Calculated properties

* (11-20) InTiAs2 surface in P3m1, 8.4 Å slab: DFT-PBE work function φ 4.69 eV